Within HSE06 on r²SCAN geometries, an O vacancy (charge +1; the missing O was bonded to 4 In; nearest metals In at 2.1 Å, In at 2.2 Å, In at 2.4 Å, In at 2.5 Å and Ga at 3.4 Å) in amorphous In-Ga oxide (In:Ga = 2:1) (remark: not checked against measurements; a learned potential made the glass; it may ionize in a larger cell; this form is never the stable one in HSE06) is found to have an overall ESR hyperfine broadening from In, Ga and H nuclei (standard deviation σ) of 190.4 mT, a residual In, Ga and H hyperfine-induced ESR width without the dominant nucleus (SD of the full spectrum about its centre) of 97.5 mT and an unpaired-spin participation ratio relative to the cell size (about 180 atoms) of 0.098.

An O vacancy holding one H (charge 0; as H on metal; the missing O was bonded to 2 In and 1 Ga; nearest metals In at 2.0 Å, In at 2.1 Å, In at 3.4 Å, In at 3.5 Å and In at 3.7 Å) in amorphous In-Ga oxide (In:Ga = 3:1) was studied in HSE06 on r²SCAN geometries (remark: not checked against measurements; a learned potential made the glass; this form is never the stable one in HSE06), where its overall ESR hyperfine broadening from In, Ga and H nuclei (standard deviation σ) equals 316.3 mT, its residual In, Ga and H hyperfine-induced ESR width without the dominant nucleus (SD of the full spectrum about its centre) equals 153.3 mT and its unpaired-spin participation ratio relative to the cell size (about 180 atoms) equals 0.037.